crystal & symmetry & system & method & remark & formation energy from the elements [eV per atom] \\
\hline
trigonal Li₂N₂Ti & P3̄m1 & - & r2SCAN & - & -1.23 \\
hexagonal B₂InP₃ & P6₃/m & - & HSE06 & doubtful: it includes the strain energy of another functional's geometry & 0.16 \\
trigonal CdHgMgSe₃ & P3m1 & - & PET-OMAD-S (machine-learned potential) & - & -0.65 \\
rhombohedral Pd₃Se₅Te & R3 & - & r2SCAN-L & doubtful: it includes the strain energy of another functional's geometry & -0.28 \\
tetragonal Ba₃Hf₂O₇ & I4/mmm & - & r2SCAN & - & -3.61 \\
trigonal AsHfSbTi & P3m1 & 38% unlike-species pairs, P3m1 ordering & PET-OMAD-S (machine-learned potential) & - & -0.79 \\
Mn3Co4Pt3 & P3m1 & - & MACE-MPA-0 (machine-learned potential) & - & 0.00 \\
orthorhombic Sn₂V & Fddd & - & PET-OMat-S (machine-learned potential) & - & -0.07 \\
Pt2CuAl & P4/mmm & - & TM & - & -0.68 \\
orthorhombic B₄TaV & Pmma & - & HSE06 & - & -0.73 \\
Pb3In2O5Se & P4/mmm & - & SevenNet-0 (machine-learned potential) & - & -1.09 \\
monoclinic CdPb₂S₂Se & C2 & - & PET-MAD-S 1.6 (machine-learned potential) & - & -0.68 \\